Relaxed structures from a DFT study of these cases:
- N on O's site near the interface of amorphous HfO2 on amorphous InGaZn4O7
- N on O's site with added H near the interface of amorphous HfO2 on amorphous InGaZn4O7

They can include metastable forms and reference structures, such as a clean host or a free molecule. Learned potentials proposed many of the starting structures, and made any amorphous part.

A periodic cell (Ga11HHf40In11NO156Zn44, charge +6), relaxed in r2SCAN:
264
Lattice="11 0 0 0 11 0 0 0 26.5684" pbc="T T T"
O 4.401 8.498 0.216
In 2.346 2.525 0.498
O 10.948 7.044 0.585
O 2.808 6.399 0.695
O 9.705 9.512 0.762
Zn 0.176 10.883 0.905
Zn 7.298 7.11 1.135
O 1.327 4.204 1.151
O 6.782 9.017 1.212
Zn 5.643 1.677 1.253
Zn 2.698 8.339 1.315
O 6.154 5.532 1.391
In 8.092 10.626 1.443
O 1.715 9.902 1.63
O 4.989 10.88 1.622
Zn 4.401 6.039 1.914
Zn 10.191 8.062 2.032
O 10.37 1.136 2.146
Zn 3.195 10.924 2.328
O 5.349 3.127 2.447
O 2.532 1.815 2.474
Zn 1.629 5.375 2.539
Zn 5.361 9.112 2.663
Zn 6.79 4.316 2.785
O 8.606 7.045 2.753
O 8.674 3.774 2.862
O 3.989 7.724 2.87
O 7.575 0.879 3.028
Ga 9.048 2.014 3.111
Zn 0.82 1.588 3.42
O 3.352 5.195 3.486
In 3.777 3.036 3.78
O 0.329 6.091 3.781
O 10.189 9.125 3.803
Zn 8.228 8.519 3.965
In 9.181 5.431 4.052
O 4.016 10.548 4.146
O 6.589 9.342 4.222
Zn 6.019 0.331 4.299
Ga 3.356 6.876 4.462
O 10.055 1.745 4.676
O 7.12 5.097 4.701
Ga 0.172 7.781 4.672
O 1.946 8.248 4.724
O 1.901 3.002 4.922
O 1.252 0.214 5.038
O 5.282 2.13 5.005
Zn 10.234 10.787 4.955
Ga 2.643 9.952 5.148
Zn 1.063 4.741 5.326
Zn 6.589 3.445 5.556
O 9.608 7.258 5.614
O 4.557 7.411 5.743
O 10.178 4.509 5.82
Zn 5.699 9.011 6.011
O 2.386 5.907 6.063
Zn 6.135 6.189 6.052
Ga 1.589 1.676 6.184
Zn 9.635 2.687 6.334
O 8.938 10.416 6.324
O 6.095 10.881 6.532
Zn 4.992 1.457 6.797
Zn 8.536 8.64 6.799
O 7.774 2.366 6.883
O 5.308 4.529 6.852
O 3.077 9.541 6.939
Zn 2.876 7.608 7.045
O 6.863 7.729 7.016
Ga 7.713 0.481 7.233
O 3.108 1.302 7.158
O 0.574 8.397 7.192
In 9.722 5.97 7.294
O 0.281 2.098 7.423
Zn 3.526 5.015 7.403
O 0.378 10.448 7.69
O 7.908 5.189 7.942
N 0.322 9.233 8.052
Ga 3.111 10.768 8.289
In 6.514 3.79 8.481
O 9.132 7.754 8.485
O 5.285 2.107 8.659
Zn 0.613 3.593 8.745
O 3.339 6.849 8.73
O 10.948 5.358 8.795
O 2.554 4.068 8.884
O 8.012 0.201 9.037
In 7.277 6.775 9.082
Ga 0.25 0.853 9.182
Zn 3.331 2.348 9.184
O 2.066 0.754 9.494
O 4.258 10.192 9.599
Zn 4.262 8.231 9.702
O 10.461 2.375 9.883
O 5.37 5.124 9.896
O 6.133 8.077 10.01
In 10.039 8.827 10
Zn 8.506 1.643 10.399
In 3.292 5.534 10.364
In 6.797 9.942 10.371
Zn 5.797 1.844 10.536
O 7.345 3.329 10.51
Ga 10.449 5.921 10.45
O 10.687 10.697 10.542
O 8.597 6.226 10.823
O 0.369 7.46 10.824
O 3.943 2.054 11.082
O 8.527 9.141 11.442
H 1.144 10.377 11.357
O 6.906 0.674 11.463
Zn 5.851 4.333 11.515
O 3.694 7.407 11.529
In 3.681 10.983 11.602
Zn 8.584 4.447 11.704
O 10.627 4.584 11.706
Zn 10.886 2.619 11.804
Zn 1.868 8.064 11.909
O 1.835 10.054 12.002
O 2.475 4.791 12.145
O 5.295 9.671 12.051
Zn 9.456 10.762 12.185
O 9.208 1.716 12.341
Zn 2.768 2.819 12.372
Zn 8.267 7.468 12.492
Ga 4.998 8.019 12.759
O 1.153 1.88 13.002
Zn 0.615 5.543 13.146
O 5.224 4.215 13.237
Zn 6.285 0.028 13.281
O 6.493 7.074 13.301
O 4.279 0.671 13.554
O 8.281 4.244 13.576
O 1.447 7.274 13.596
Zn 3.528 5.036 13.844
O 9.549 6.76 13.817
O 10.242 10.052 13.791
Zn 1.004 0.025 13.871
Ga 8.423 2.421 13.927
O 6.703 1.842 14.096
Zn 6.576 5.168 14.159
O 3.089 3.09 14.323
Zn 10.741 8.21 14.284
O 7.224 9.685 14.339
O 4.469 8.373 14.549
O 0.008 4.385 14.639
Hf 4.94 2.317 14.873
Hf 1.218 2.812 15.048
O 2.144 9.839 14.962
Zn 4.051 10.361 15.034
O 9.436 1.598 15.218
Hf 9.351 5.376 15.378
Hf 2.479 7.781 15.394
Hf 8.84 10.432 15.403
O 3.092 5.854 15.492
Hf 6.608 8.002 15.519
O 1.034 1.008 15.694
O 7.36 6.066 15.654
O 5.173 3.931 16.072
O 0.597 7.724 16.053
O 4.772 0.842 16.227
O 8.233 3.866 16.195
O 8.505 8.457 16.174
O 10.424 9.97 16.513
O 7.64 0.494 16.623
O 1.979 3.47 16.758
O 5.839 9.207 16.922
O 5.378 6.629 17.003
Hf 1.406 10.412 16.991
O 2.937 8.834 17.138
Hf 8.819 2.176 17.233
O 9.81 6.087 17.198
Hf 3.488 4.809 17.275
Hf 6.69 4.811 17.449
Hf 10.161 8.1 17.491
Hf 5.952 0.16 17.779
O 10.3 3.549 17.93
O 2.078 0.853 18.11
Hf 4.532 7.999 18.178
O 10.206 1.028 18.256
O 7.333 2.957 18.361
Hf 0.984 2.438 18.503
O 3.053 6.391 18.497
O 5.006 4.367 18.57
O 0.46 9.391 18.611
O 7.728 5.939 18.824
O 8.834 8.717 18.988
O 4.824 9.926 18.99
O 7.549 0.368 19.115
O 2.487 3.87 19.111
Hf 9.671 5.163 19.187
O 5.178 1.537 19.26
O 0.299 6.861 19.384
Hf 9.402 10.707 19.618
O 5.632 7.474 19.866
Hf 4.245 3.236 20.115
Hf 1.855 5.634 20.175
Hf 7.704 7.648 20.293
O 0.696 1.833 20.392
Hf 7.292 2.067 20.406
O 8.768 3.685 20.399
O 0.201 4.411 20.357
Hf 1.065 8.743 20.413
O 2.451 10.265 20.584
Hf 4.399 10.996 20.597
O 9.081 1.215 20.94
O 9.038 6.365 21.015
O 2.627 7.5 21.028
O 10.9 10.313 21.046
O 5.957 3.509 21.12
O 3.366 1.685 21.179
O 3.428 4.805 21.348
O 8.375 9.555 21.368
O 6.211 0.542 21.48
Hf 10.254 2.848 21.47
Hf 4.708 7.402 21.726
Hf 1.591 0.691 21.817
O 4.772 9.456 21.907
O 10.97 7.951 22.091
O 6.76 7.95 22.201
O 1.211 5.74 22.384
O 1.313 2.912 22.658
O 5.693 5.912 22.714
Hf 6.664 10.001 22.677
O 7.659 2.478 22.796
Hf 9.985 6.09 22.773
Hf 9.958 9.851 22.859
Hf 6.388 4.068 23.044
O 1.532 9.646 22.998
O 10.841 0.929 23.068
O 10.116 4.01 23.116
Hf 2.599 4.308 23.181
Hf 1.665 7.594 23.35
O 4.493 3.392 23.534
O 3.708 7.502 23.489
O 2.612 0.791 23.643
O 8.111 5.407 23.659
O 8.971 7.973 23.711
O 8.289 10.73 23.74
Hf 7.02 7.088 24.166
O 5.727 0.554 24.27
Hf 0.279 2.422 24.508
Hf 7.674 1.466 24.579
Hf 4.104 1.698 24.607
O 0.041 6.743 24.553
O 6.138 8.928 24.606
O 2.432 5.706 24.735
O 10.731 9.727 24.829
Zn 8.911 4.08 24.941
Hf 1.802 10.362 24.91
O 2.244 3.083 25.014
O 6.895 3.425 25.104
O 9.407 2.059 25.232
O 5.56 6.066 25.341
O 2.116 8.396 25.288
Hf 3.862 7.091 25.483
O 10.763 4.183 25.586
Hf 9.87 8.086 25.64
O 3.634 10.952 25.796
O 1 1.014 26.041
O 8.13 7.141 25.976
Hf 0.979 5.583 26.202
Hf 5.462 10.105 26.174
Zn 5.734 4.344 26.359
O 7.004 0.655 26.546
O 4.451 2.632 26.456

A periodic cell (Ga11HHf40In11NO156Zn44, charge +5, net moment 1 μB), relaxed in r2SCAN:
264
Lattice="11 0 0 0 11 0 0 0 26.5684" pbc="T T T"
O 4.384 8.509 0.197
In 2.329 2.542 0.504
O 10.942 7.056 0.598
O 2.819 6.391 0.666
O 9.694 9.514 0.796
Zn 0.156 10.896 0.925
Zn 5.635 1.684 1.244
O 1.311 4.224 1.161
Zn 7.296 7.106 1.156
O 6.748 9 1.221
Zn 2.704 8.324 1.335
O 6.152 5.525 1.4
In 8.053 10.595 1.471
O 1.73 9.911 1.557
O 5.001 10.885 1.595
Zn 4.386 6.014 1.916
Zn 10.198 8.062 2.077
O 10.423 1.181 2.166
Zn 3.198 10.927 2.288
O 5.363 3.127 2.444
O 2.549 1.819 2.463
Zn 1.573 5.346 2.594
Zn 5.347 9.111 2.711
Zn 6.801 4.311 2.805
O 8.601 7.04 2.757
O 8.688 3.763 2.881
O 3.976 7.705 2.857
O 7.607 0.858 3.059
Ga 9.074 2.005 3.137
Zn 0.85 1.598 3.455
O 3.331 5.174 3.474
In 3.785 3.03 3.78
O 0.309 6.115 3.822
O 10.192 9.118 3.847
Zn 8.224 8.47 4.032
In 9.182 5.431 4.073
O 4.035 10.542 4.083
Zn 6.06 0.307 4.335
O 6.583 9.305 4.26
Ga 3.348 6.854 4.473
O 10.062 1.725 4.712
O 7.127 5.081 4.713
O 1.962 8.254 4.685
Ga 0.175 7.803 4.776
O 1.88 2.973 4.908
O 5.267 2.129 5.01
Zn 10.249 10.772 4.991
O 1.277 0.182 5.058
Ga 2.696 9.937 5.137
Zn 1.065 4.72 5.361
Zn 6.572 3.44 5.599
O 9.542 7.253 5.609
O 4.581 7.341 5.713
O 10.182 4.506 5.842
O 2.368 5.914 6.053
Zn 6.162 6.204 6.058
Zn 5.588 9.013 6.088
Ga 1.574 1.655 6.196
Zn 9.648 2.685 6.366
O 9.035 10.435 6.447
O 6.15 10.901 6.47
Zn 4.931 1.373 6.764
Zn 8.524 8.663 6.845
O 7.791 2.377 6.893
O 5.32 4.54 6.869
O 3.382 9.55 6.852
Zn 2.733 7.669 7.063
O 6.834 7.768 7.064
O 0.743 8.377 7.119
Ga 7.73 0.501 7.237
O 3.066 1.298 7.2
In 9.718 5.979 7.303
Zn 3.558 5.108 7.41
O 0.296 2.103 7.45
O 7.894 5.198 7.938
O 0.971 10.463 7.93
N 0.41 9.193 8.068
Ga 2.938 10.735 8.272
In 6.497 3.814 8.512
O 9.121 7.723 8.495
O 5.297 2.088 8.577
O 3.383 6.846 8.69
Zn 0.65 3.615 8.755
O 10.937 5.362 8.806
O 2.57 4.113 8.88
O 7.903 0.232 9.06
In 7.271 6.774 9.095
Ga 0.394 0.892 9.238
Zn 3.422 2.436 9.207
O 4.117 10.176 9.575
O 2.196 0.962 9.709
Zn 4.254 8.252 9.67
O 10.495 2.385 9.893
In 10.145 8.851 9.885
O 5.35 5.017 9.982
O 6.112 8.041 10.068
Zn 5.94 1.544 10.263
Zn 8.595 1.643 10.38
In 3.323 5.55 10.371
O 7.359 3.248 10.475
Ga 10.434 5.929 10.46
In 6.881 9.856 10.453
O 10.717 10.721 10.528
O 8.579 6.202 10.82
O 0.368 7.458 10.837
O 4.204 2.235 11.124
O 8.634 9.098 11.4
H 1.134 10.379 11.381
In 3.646 0.075 11.521
O 6.972 0.625 11.499
Zn 5.647 3.869 11.498
O 3.679 7.418 11.516
Zn 8.515 4.412 11.642
O 10.609 4.597 11.716
Zn 10.905 2.655 11.812
Zn 1.866 8.078 11.912
O 5.253 9.711 12.02
O 1.836 10.068 12.018
O 2.485 4.785 12.153
Zn 9.49 10.75 12.162
O 9.245 1.708 12.345
Zn 2.809 2.804 12.362
Zn 8.304 7.445 12.454
Ga 4.989 8.048 12.721
O 1.185 1.889 12.983
Zn 0.633 5.532 13.133
Zn 6.24 0.049 13.274
O 5.221 4.175 13.302
O 6.506 7.136 13.276
O 4.238 0.712 13.51
O 8.292 4.243 13.542
O 1.445 7.272 13.599
Zn 1.017 0.028 13.848
O 9.543 6.768 13.822
O 10.243 10.058 13.794
Ga 8.42 2.42 13.899
Zn 3.527 5.037 13.853
Zn 6.607 5.233 14.016
O 6.7 1.847 14.09
O 3.07 3.099 14.337
Zn 10.74 8.213 14.274
O 7.202 9.71 14.332
O 4.461 8.383 14.525
O 0.001 4.388 14.635
Hf 4.938 2.356 14.857
Hf 1.205 2.811 15.042
O 2.143 9.843 14.958
Zn 4.033 10.389 14.983
O 9.421 1.612 15.214
Hf 9.33 5.372 15.356
Hf 2.484 7.785 15.385
Hf 8.826 10.448 15.387
O 3.083 5.856 15.505
Hf 6.599 8.012 15.494
O 7.331 6.064 15.605
O 1.02 1.002 15.676
O 5.127 3.907 16.127
O 0.599 7.767 16.055
O 4.77 0.837 16.191
O 8.207 3.875 16.192
O 8.492 8.466 16.153
O 10.394 9.993 16.523
O 7.629 0.501 16.62
O 1.948 3.466 16.765
O 5.836 9.206 16.919
O 5.379 6.632 16.999
Hf 1.389 10.404 16.972
O 2.932 8.828 17.134
Hf 8.798 2.186 17.224
O 9.798 6.096 17.173
Hf 3.467 4.796 17.284
Hf 6.665 4.824 17.428
Hf 10.139 8.108 17.474
Hf 5.932 0.162 17.758
O 10.282 3.559 17.921
O 2.047 0.847 18.1
Hf 4.525 8.001 18.169
O 10.182 1.046 18.265
O 7.313 2.96 18.356
Hf 0.96 2.435 18.502
O 3.042 6.39 18.503
O 4.995 4.394 18.595
O 0.449 9.386 18.603
O 7.721 5.944 18.812
O 8.822 8.719 18.983
O 4.802 9.932 18.979
O 7.526 0.365 19.111
O 2.475 3.865 19.113
Hf 9.661 5.165 19.175
O 5.156 1.542 19.251
O 0.282 6.855 19.382
Hf 9.381 10.711 19.616
O 5.624 7.481 19.862
Hf 4.237 3.242 20.117
Hf 1.841 5.636 20.172
O 0.189 4.406 20.346
Hf 7.694 7.648 20.289
O 0.685 1.833 20.397
Hf 7.278 2.072 20.394
O 8.757 3.686 20.391
Hf 1.049 8.746 20.405
Hf 4.388 0 20.59
O 2.438 10.265 20.591
O 9.062 1.219 20.935
O 9.024 6.366 21.016
O 2.611 7.505 21.028
O 10.885 10.315 21.042
O 5.946 3.507 21.126
O 3.355 1.684 21.186
O 3.415 4.812 21.348
O 8.365 9.558 21.365
O 6.197 0.548 21.475
Hf 10.238 2.85 21.47
Hf 4.699 7.403 21.723
Hf 1.578 0.692 21.823
O 4.766 9.459 21.899
O 10.957 7.957 22.088
O 6.751 7.953 22.198
O 1.194 5.745 22.38
O 1.302 2.92 22.662
O 5.685 5.914 22.709
Hf 6.657 10.006 22.672
O 7.653 2.486 22.802
Hf 9.974 6.099 22.775
Hf 9.954 9.855 22.865
O 1.498 9.658 23.014
O 10.82 0.943 23.06
O 10.102 4.024 23.107
Hf 6.379 4.071 23.051
Hf 2.587 4.316 23.181
Hf 1.655 7.599 23.347
O 4.481 3.398 23.532
O 3.699 7.513 23.481
O 2.582 0.799 23.658
O 8.102 5.415 23.667
O 8.963 7.986 23.718
O 8.28 10.739 23.734
Hf 7.014 7.098 24.171
O 5.717 0.567 24.272
Hf 0.277 2.424 24.511
Hf 7.667 1.469 24.586
Hf 4.088 1.705 24.611
O 0.028 6.756 24.559
O 6.136 8.938 24.597
O 2.417 5.719 24.719
O 10.709 9.743 24.848
Zn 8.914 4.085 24.935
Hf 1.788 10.364 24.934
O 2.24 3.094 25.018
O 6.886 3.429 25.108
O 9.402 2.076 25.23
O 5.556 6.07 25.338
O 2.101 8.393 25.281
Hf 3.857 7.096 25.478
O 10.773 4.193 25.577
Hf 9.861 8.096 25.66
O 3.626 10.96 25.793
O 0.985 1.028 26.045
O 8.12 7.154 25.984
Hf 0.98 5.602 26.208
Hf 5.452 10.11 26.176
Zn 5.737 4.351 26.371
O 7.015 0.648 26.547
O 4.439 2.64 26.455

A periodic cell (Ga11HHf40In11NO156Zn44, charge +5, net moment 1 μB), relaxed in r2SCAN:
264
Lattice="11 0 0 0 11 0 0 0 26.5684" pbc="T T T"
O 4.421 8.531 0.219
In 2.388 2.57 0.538
O 10.928 7.035 0.621
O 2.814 6.45 0.743
O 9.709 9.452 0.766
Zn 0.171 10.812 0.802
Zn 7.29 7.112 1.127
O 6.826 9.045 1.123
O 1.358 4.24 1.19
Zn 5.754 1.688 1.307
O 6.166 5.499 1.363
Zn 2.773 8.377 1.406
In 8.147 10.634 1.479
O 1.74 9.941 1.614
O 4.991 10.913 1.579
Zn 4.427 6.011 1.916
O 10.186 0.92 2.084
Zn 10.152 8.047 2.098
Zn 3.205 0.002 2.275
O 5.295 3.085 2.543
O 2.414 1.877 2.565
O 8.7 3.805 2.58
Zn 1.683 5.43 2.579
Zn 5.43 9.161 2.581
Zn 6.76 4.275 2.764
O 8.556 7.035 2.78
O 7.447 1.069 2.861
O 4.167 7.72 2.874
Ga 9.004 2.068 2.98
Zn 0.704 1.385 3.313
O 3.406 5.229 3.496
O 0.306 6.111 3.77
In 3.755 3.032 3.886
In 9.19 5.341 3.89
O 10.167 9.051 3.884
Zn 8.143 8.402 4.143
O 6.631 9.589 4.061
O 3.964 10.673 4.081
Zn 5.939 0.423 4.194
O 10.068 1.849 4.515
Ga 3.53 6.921 4.488
O 2.076 8.281 4.452
O 7.184 4.897 4.636
Ga 0.331 7.795 4.695
Zn 10.23 10.821 4.904
Ga 2.637 9.968 5.048
O 1.249 0.301 5.079
O 5.177 1.993 5.153
O 2.287 3.251 5.426
Zn 1.019 4.869 5.426
Zn 6.506 3.325 5.561
O 10.09 4.691 5.749
O 4.807 7.398 5.802
O 7.64 7.734 5.932
Zn 6.006 9 5.91
O 2.489 6.009 6.007
Zn 6.41 6.125 6.069
Zn 9.625 2.786 6.233
Ga 1.593 1.731 6.305
O 10.569 7.645 6.31
O 9.055 10.621 6.355
O 6.182 10.776 6.704
O 5.306 4.489 6.766
O 3.02 9.421 6.765
Zn 4.829 1.117 6.918
O 7.797 2.447 6.89
Zn 9.015 8.816 6.878
Zn 3.401 4.535 6.971
Zn 3.163 7.53 7.074
O 0.236 2.455 7.239
Ga 7.769 0.57 7.269
In 9.638 6.103 7.315
O 2.915 1.109 7.476
O 7.664 5.506 7.766
Ga 2.483 10.36 8.221
In 6.512 3.85 8.435
O 0.687 10.554 8.541
O 5.306 2.104 8.601
O 9.078 7.892 8.622
O 2.561 4.073 8.728
O 1.317 7.912 8.707
Zn 0.561 3.608 8.771
O 10.631 5.269 8.902
O 3.317 6.934 8.938
O 8.155 0.281 9.052
O 6.117 8.425 9.107
Zn 3.372 2.329 9.165
In 7.249 6.777 9.384
N 2.004 7.247 9.549
O 3.612 10.029 9.604
In 10.42 8.993 9.772
Ga 0.595 0.821 9.874
O 5.614 5.337 9.897
O 10.572 2.329 9.99
Zn 4.411 8.297 10.006
In 6.955 9.934 10.219
Zn 8.566 1.687 10.36
O 7.386 3.321 10.429
In 3.459 5.224 10.376
O 2.288 1.349 10.516
Zn 5.72 1.872 10.501
Ga 10.324 5.979 10.542
O 4.257 3.088 10.989
O 8.452 6.186 10.969
O 10.829 10.608 11.018
O 0.005 7.529 11.183
O 8.521 9.127 11.348
O 6.733 0.624 11.373
Zn 5.836 4.261 11.532
O 3.851 7.114 11.623
In 3.535 10.828 11.553
Zn 8.508 4.373 11.738
O 5.247 9.44 11.744
H 1.076 10.064 11.703
O 10.517 4.593 11.764
Zn 1.909 7.767 11.785
Zn 10.806 2.665 11.949
O 2.332 4.754 12.136
Zn 2.688 2.716 12.189
O 1.883 9.739 12.215
O 9.116 1.671 12.342
Zn 9.336 10.674 12.263
Zn 8.377 7.562 12.526
Ga 5.019 7.96 12.819
O 1.086 1.845 13.095
Zn 0.626 5.496 13.141
Zn 6.261 0.013 13.184
O 4.302 0.622 13.345
O 5.256 4.32 13.322
O 6.577 7.153 13.385
O 8.298 4.226 13.632
O 1.494 7.214 13.614
Zn 3.464 5.026 13.765
Zn 0.948 0.011 13.931
Ga 8.385 2.396 13.944
O 9.539 6.768 13.893
O 10.206 10.025 13.867
O 6.658 1.843 14.019
O 3.099 3.038 14.22
Zn 6.637 5.25 14.157
Zn 10.808 8.188 14.211
O 7.191 9.735 14.322
O 4.458 8.428 14.543
O 0.037 4.373 14.682
Hf 4.944 2.406 14.829
Hf 1.256 2.804 15.043
O 2.145 9.891 15.027
Zn 4.03 10.423 14.954
O 9.407 1.588 15.229
Hf 9.376 5.365 15.397
Hf 2.494 7.781 15.382
Hf 8.819 10.437 15.429
O 3.117 5.851 15.48
Hf 6.617 8.009 15.537
O 7.386 6.073 15.714
O 0.991 1.052 15.797
O 4.771 0.857 16.128
O 5.186 3.906 16.114
O 0.61 7.785 16.05
O 8.247 3.868 16.238
O 8.481 8.484 16.197
O 7.612 0.539 16.626
O 10.391 10.005 16.573
O 2.062 3.45 16.757
O 5.834 9.233 16.923
O 5.377 6.647 16.996
Hf 1.404 10.401 17.012
O 9.839 6.098 17.212
O 2.934 8.808 17.158
Hf 8.834 2.179 17.255
Hf 3.51 4.828 17.273
Hf 6.711 4.819 17.465
Hf 10.165 8.114 17.487
Hf 5.925 0.191 17.747
O 10.335 3.558 17.958
O 2.124 0.811 18.15
Hf 4.533 8.017 18.179
O 10.223 1.039 18.286
O 7.35 2.965 18.387
Hf 1.022 2.405 18.474
O 3.066 6.391 18.519
O 5.019 4.393 18.591
O 0.468 9.379 18.629
O 7.747 5.945 18.841
O 8.844 8.713 18.998
O 4.823 9.945 18.985
O 7.547 0.367 19.105
O 2.479 3.873 19.129
O 5.173 1.55 19.245
Hf 9.699 5.17 19.203
O 0.318 6.861 19.405
Hf 9.399 10.704 19.624
O 5.64 7.482 19.872
Hf 4.252 3.25 20.117
Hf 1.87 5.639 20.191
Hf 7.713 7.645 20.296
O 0.721 1.868 20.393
Hf 7.305 2.069 20.404
O 8.78 3.694 20.416
O 0.194 4.456 20.426
Hf 1.077 8.748 20.429
Hf 4.411 0.004 20.596
O 2.464 10.271 20.604
O 9.093 1.22 20.936
O 9.047 6.375 21.034
O 2.642 7.509 21.043
O 5.967 3.503 21.126
O 10.912 10.323 21.053
O 3.382 1.694 21.18
O 3.45 4.814 21.364
O 8.392 9.563 21.375
O 6.222 0.548 21.475
Hf 10.265 2.855 21.479
Hf 4.723 7.406 21.733
Hf 1.606 0.71 21.815
O 4.789 9.461 21.91
O 10.986 7.953 22.103
O 6.775 7.957 22.201
O 1.246 5.751 22.42
O 1.353 2.932 22.681
O 5.721 5.913 22.715
Hf 6.686 10.007 22.673
O 7.687 2.479 22.796
Hf 10.012 6.087 22.778
Hf 9.984 9.854 22.874
Hf 6.419 4.066 23.041
O 1.532 9.656 23.006
O 10.864 0.948 23.074
O 10.145 4.005 23.143
Hf 2.633 4.328 23.207
Hf 1.682 7.605 23.366
O 3.724 7.493 23.501
O 2.638 0.8 23.638
O 4.524 3.403 23.556
O 8.137 5.409 23.66
O 8.988 7.982 23.72
O 8.312 10.737 23.74
Hf 7.035 7.087 24.162
O 5.75 0.569 24.276
Hf 0.309 2.442 24.518
Hf 7.706 1.469 24.59
Hf 4.12 1.706 24.628
O 0.061 6.749 24.571
O 6.163 8.935 24.592
O 2.456 5.705 24.784
O 10.748 9.735 24.856
Hf 1.832 10.377 24.911
O 2.283 3.077 25.039
Zn 8.94 4.092 24.961
O 6.927 3.431 25.102
O 9.439 2.068 25.241
O 5.565 6.086 25.34
O 2.136 8.41 25.288
Hf 3.87 7.117 25.509
O 10.796 4.189 25.613
Hf 9.873 8.077 25.66
O 3.658 10.96 25.784
O 8.143 7.106 25.973
O 1.03 1.029 26.057
Hf 0.989 5.606 26.24
Hf 5.513 10.128 26.156
Zn 5.748 4.35 26.328
O 7.06 0.646 26.532
O 4.49 2.635 26.495
